r2SCAN with the gap of HSE06, with independent particles run on Hf4Ni4Ga2SbAs [I-4], gap: HSE06, wavelength: 365, period: 100, width: 30, height: 140 finished: film RI at 365 nm = 3.99, film extinction coefficient at 365 nm = 2.51
r2SCAN+rVV10 with the gap of G₀W₀@r2SCAN, with independent particles run on Sc2GeSe4 [R-3m], gap: G0W0, wavelength: 365, period: 100, width: 30, height: 150 finished: film RI at 365 nm = 4.69, film extinction coefficient at 365 nm = 1.63
r2SCAN with the gap of HSE06, with independent particles run on Ca3Mg2Al4Si4P2 [C2/m], gap: HSE06, wavelength: 365, period: 100, width: 27, height: 150 finished: film RI at 365 nm = 4.01, film extinction coefficient at 365 nm = 2.48
r2SCAN+U with the gap of HSE06, with independent particles run on FeRh15O24 [R3], gap: HSE06, wavelength: 365, period: 100, width: 30, height: 150 finished: film RI at 365 nm = 4.13, film extinction coefficient at 365 nm = 1.81
r2SCAN, with independent particles run on Ru3OsGa4Al4 [P4mm], gap: HSE06, wavelength: 365, period: 100, width: 30, height: 170 finished: film RI at 365 nm = 3.99, film extinction coefficient at 365 nm = 2.42
r2SCAN with the gap of G₀W₀@r2SCAN, with independent particles run on Ca5Al2Sb6 [Pbam], gap: G0W0, wavelength: 365, period: 100, width: 30, height: 150 finished: film RI at 365 nm = 4.14, film extinction coefficient at 365 nm = 1.99
r2SCAN with the gap of HSE06, with independent particles run on Li5Cd4SnSb3 [P-42m], gap: HSE06, wavelength: 365, period: 100, width: 30, height: 150 finished: film RI at 365 nm = 3.89, film extinction coefficient at 365 nm = 2.79
r2SCAN, with independent particles run on Sc3Ru4Sn [Im-3m], gap: HSE06, wavelength: 365, period: 100, width: 30, height: 100 finished: film RI at 365 nm = 3.93, film extinction coefficient at 365 nm = 2.45
r2SCAN+U, with independent particles run on V6O13 (hexavanadium tridecaoxide) [C2/m], gap: HSE06, wavelength: 365, period: 100, width: 30, height: 150 finished: film RI at 365 nm = 2.85, film extinction coefficient at 365 nm = 0.64
r2SCAN+rVV10 with the gap of G₀W₀@r2SCAN, with independent particles run on IrSiSe [P21/c], gap: G0W0, wavelength: 365, period: 100, width: 30, height: 150 finished: film RI at 365 nm = 4.24, film extinction coefficient at 365 nm = 1.41
r2SCAN+rVV10, with independent particles run on Ir2Te5 [P1], gap: HSE06, wavelength: 365, period: 100, width: 30, height: 150 finished: film RI at 365 nm = 3.51, film extinction coefficient at 365 nm = 2.86
r2SCAN, with independent particles run on ReMn3Al5Si3 [P4mm], gap: HSE06, wavelength: 365, period: 100, width: 30, height: 150 finished: film RI at 365 nm = 4.35, film extinction coefficient at 365 nm = 2.15
PBEsol, with independent particles run on TiCoRuAl [F-43m], gap: HSE06, wavelength: 365, period: 100, width: 30, height: 150 finished: film RI at 365 nm = 3.57, film extinction coefficient at 365 nm = 3.57
PBEsol, with independent particles run on Sc4MgTiOs4 [P4/m], gap: HSE06, wavelength: 365, period: 100, width: 30, height: 150 finished: film RI at 365 nm = 3.11, film extinction coefficient at 365 nm = 3.18
r2SCAN, with independent particles run on Cu8Si29Se11 [Pmm2], gap: HSE06, wavelength: 365, period: 100, width: 30, height: 150 finished: film RI at 365 nm = 4.26, film extinction coefficient at 365 nm = 1.51
r2SCAN with the gap of G₀W₀@r2SCAN, with independent particles run on SrMgZnSb2 [P3m1], gap: G0W0, wavelength: 365, period: 100, width: 30, height: 150 finished: film RI at 365 nm = 4.28, film extinction coefficient at 365 nm = 2.03
r2SCAN with the gap of HSE06, with independent particles run on NaLi11Ag6BiSb5 [P-4m2], gap: HSE06, wavelength: 365, period: 100, width: 27, height: 150 finished: film RI at 365 nm = 4.01, film extinction coefficient at 365 nm = 2.45
r2SCAN+rVV10, with independent particles run on Fe2RuTe3Se3 [Pmn21], gap: own, wavelength: 365, period: 100, width: 30, height: 150 finished: film RI at 365 nm = 3.74, film extinction coefficient at 365 nm = 2.54
r2SCAN+rVV10, with independent particles run on IrTe3 [P21/c], gap: HSE06, wavelength: 365, period: 100, width: 30, height: 150 finished: film RI at 365 nm = 3.51, film extinction coefficient at 365 nm = 2.80
r2SCAN, with independent particles run on SnGe6Si [I-42m], gap: own, wavelength: 365, period: 100, width: 30, height: 150 finished: film RI at 365 nm = 4.23, film extinction coefficient at 365 nm = 2.44
r2SCAN with the gap of G₀W₀@r2SCAN, with independent particles run on half-Heusler HfCoBi [F-43m], gap: G0W0, wavelength: 365, period: 100, width: 30, height: 150 finished: film RI at 365 nm = 4.08, film extinction coefficient at 365 nm = 3.09
r2SCAN+U with the gap of G₀W₀@r2SCAN, with independent particles run on CoVO4 [I41md], gap: G0W0, wavelength: 365, period: 100, width: 30, height: 150 finished: film RI at 365 nm = 2.58, film extinction coefficient at 365 nm = 1.52
r2SCAN+rVV10, with independent particles run on Ag2Ru3Te6S [Pmn21], gap: HSE06, wavelength: 365, period: 100, width: 30, height: 150 finished: film RI at 365 nm = 3.40, film extinction coefficient at 365 nm = 2.64
r2SCAN with the gap of G₀W₀@r2SCAN, with independent particles run on AgSi2As3 [Cmc21], gap: G0W0, wavelength: 365, period: 100, width: 30, height: 150 finished: film RI at 365 nm = 3.86, film extinction coefficient at 365 nm = 2.10